crystal	symmetry	method	calculated band gap [eV]
NbMn4In	F-43m	HSE06	0.00